DFT results

Compound	Case	Theory	Remark	Result
amorphous SiOC (9 at.% C, no H, modeled as Si42C10O64)	one CH4 molecule, at one cell's limiting aperture, a ring window of 8 Si, 2 C and 6 O atoms, centered 1.42 Å from the closest atom of the undeformed glass, nearest contact H–O 2.03 Å	PBE0-D3(BJ) on r2SCAN+rVV10 geometries	not checked against measurements; the glass is a bond-switching model	barrier to permeation (highest point of the easiest path through the glass, relative to the free gas) 4.32 eV; barrier to diffusion (highest point of the easiest path through the glass, relative to the lowest site) 4.70 eV
monoclinic HfO2	Hf-site Ni, net spin moment: 2 μB for charge +2, 1 μB for charge +1	HSE06 hybrid DFT	the same atoms are lower as another defect; the host also self-traps holes; such energies were too low in their lab check	vertical photoionization energy (hole release from charge +2) 1.32 eV